First-principles data

single tungsten adatom at the B-type step edge, with its triangular microfacet, on ruthenium (0001) by r2SCAN+rVV10 (remark: this method missed its lab check on barriers; the adatom is metastable, as it's lower once it enters or rearranges the surface; the slab's magnetism may be an artefact) → Ehrlich-Schwoebel barrier by exchange (descent saddle less terrace saddle) 0.073 eV